First-principles data

tungsten (W) (space group Im-3m), ordered substitutional alloy with As occupying 1/16 of the W sites, charge-neutral W15As cell with Pm-3m symmetry, uniaxial tensile loading along [100], all other stress components relaxed to zero | r²SCAN | tensile Cauchy stress σ at a strain of 14.2% 25.6 GPa | tensile Cauchy stress σ at a strain of 15% 25.5 GPa | tensile Cauchy stress σ at a strain of 16.2% 24.8 GPa | tensile Cauchy stress σ at a strain of 17.5% 23.8 GPa
a-InZnO (In:Zn = 2:1), O atom (bonded to 2 In and 2 Zn; 3.58 Å from the defect) at interstitial H (charge +1; as a hydroxyl; nearest metals In at 2.7 Å, In at 2.8 Å, Zn at 2.8 Å, In at 2.9 Å and In at 3.1 Å) | LAK on r2SCAN geometries (remark: such values missed their lab check; a learned potential made the glass) | ¹⁷O C_Q -2.46 MHz
regular Si-Si bond with added NH near the interface of SiO2 on Si0.75Ge0.25(001) strained to Si, at a depth of 1.6 Å in the Si0.75Ge0.25 from interface 1 | r²SCAN (remark: one site in one model; a lower structure may be missing; not checked against measurements) | EB vs. free NH radical, positive if bound, constant charge 0 4.80 eV | ΔEb (positive if bound) relative to a free NH radical for EF = E_VBM(Si0.75Ge0.25) 4.80 eV | NH binding energy vs. the free radical, positive when bound, EF at Si0.75Ge0.25 mid-gap 4.80 eV | NH binding energy (positive = bound), free-radical reference, Fermi level at the bottom of the Si0.75Ge0.25 conduction band 4.80 eV
hafnium diboride (HfB2) (space group P6/mmm), lithium replacing hafnium (LiHf), chemical potentials bounded by the elemental phases or spontaneous vacancy formation, competing compounds not considered | PBEsol on r2SCAN geometries (remark: not checked against measurements; may not be converged with the cell's size) | solution energy of Li under Hf-rich conditions, relative to bulk Li 2.89 eV | solution energy of Li under B-rich conditions, relative to bulk Li -0.34 eV
monoclinic hafnium dioxide, vanadium replacing hafnium, charge -2, spin 3/2, about C1 symmetry, nucleus: Hf with 7 O at 2.01 to 2.27 Å, 3.11 Å from the atom with the most spin | r2SCAN on HSE06 geometries | atomic spin population (Voronoi partitioning) 0.008 electrons
gaseous Ir(C2H4)(NH2)2Cp | ωB97X-D3(BJ) | magnitude of the dipole moment 3.70 D
β-gallia, beryllium-sulfur pair (BeGa–SO), charge 0, spin 1/2, on the Ga site with 4 O at a mean 1.84 Å and the O site with 3 Ga at a mean 1.91 Å, about Cs symmetry, nucleus: Ga with 5 O at 1.93 to 2.11 Å and 1 S at 2.32 Å, 2.32 Å from the atom with the most spin, mean of 2 alike | PBEsol on HSE06 geometries (remark: this charge is never the stable one) | CQ(⁶⁹Ga) -8.58 MHz | atomic spin population (Voronoi partitioning) -0.001 electrons
SiCl3I* → SiCl3* + I* on the Ni/Si-terminated NiSi(010) surface (lattice parameters b < a < c) | rev-vdW-DF2 (remark: not checked against measurements) | reaction energy at infinite separation of the adsorbed species -1.42 eV
the aqueous equilibrium [Mg(C4H4O6)(H2O)5] ⇌ [Mg(C4H3O6)(H2O)4]⁻ + H2O + H⁺, ligand, in any protonation state: L-tartrate | PBE0-D3(BJ)/SMD//B3LYP-D4 with no outer waters and a literature proton hydration energy (remark: the same calculation in ωB97M-V/SMD missed its lab check; the method's mean absolute error on like measurements is 4.1 log units) | dissociation constant (pKa, 25 °C) 16.6
Mo substituting for Al at the Σ3 (112)[1-10] symmetric tilt grain boundary in IrAl with the CsCl structure, Γ = 1/0.88 atoms/nm² | GGA-PBEsol (remark: not checked against measurements) | Rice-Wang strengthening energy per solute atom (positive = strengthening, negative = embrittling), solute in its most stable site on either fracture surface -0.93 eV
O vacancy with 2 N in place of 2 O beside it near the interface of orthorhombic Hf0.5Zr0.5O2(100) on amorphous SiO2, 0.7 Å from interface 1, on the orthorhombic Hf0.5Zr0.5O2 side | TASK (remark: one site in one model; involves a charge at which two N have bonded as N2 or its anion; the defect moves or rebonds away from this site; includes a wider rearrangement of the stack; the same calculation in HSE06 missed its lab check) | E(+4/+3) − Ev, orthorhombic Hf0.5Zr0.5O2 1.90 eV | E(+3/0) − Ev, orthorhombic Hf0.5Zr0.5O2 2.86 eV
corundum (aluminium oxide), tantalum replacing aluminum (TaAl), charge 0, spin 1, about C3 symmetry, nucleus: O with 3 Al at 1.81 to 1.97 Å and 1 Ta at 2.05 Å, 2.05 Å from the atom with the most spin, mean of 3 alike | HSE | ¹⁷O HFC principal value Aii (lowest in magnitude) 1.59 MHz | ¹⁷O HFC principal value Aii (second largest in magnitude) -2.61 MHz | principal component of A(¹⁷O) with the largest absolute value 6.60 MHz | core-polarisation term of the isotropic ¹⁷O HFCC 2.17 MHz